Simulation summary

Task: estimate the r²SCAN result for the (101) surface plane of LiMgMnIn14As16 (C2).
Answer: E_surf 0.59 J m-2

Task: estimate the r²SCAN result for calcium nitride (C2/m).
Answer: ΔHf -0.91 eV/atom
Experiment gives Ca3N2 (Ia-3) a formation enthalpy of -439.3 kJ/mol (single crystal, 298 K).

Q: What does r2SCAN+U+rVV10 give for the (101) surface plane of Ni(BF4)F (Pnma)?
A: The E_surf is 0.48 J m-2.

Task: estimate the r²SCAN result for ThAl4C4 (P4/n).
Answer: bulk modulus B0 159 GPa

Task: estimate the HSE06, as a correction to r2SCAN+rVV10 result for the (0001) surface plane of Pb2Sb3O9Cl (R-3).
Answer: ionization potential from the HSE06 hybrid functional 8.21 eV and HSE06 electron affinity of the most stable surface 4.55 eV

Task: estimate the r²SCAN result for HfGe (P6_3/mmc).
Answer: bulk modulus B0 119 GPa

Q: What does r²SCAN give for Na2Zn3O2Se2 (C2/c)?
A: The bulk modulus B0 is 45 GPa.

Q: What does HSE06 give for CuHgPS4 (Pna21)?
A: The theoretical minimum direct energy gap is 2.23 eV and the theoretical Eg (with SOC) is 2.17 eV.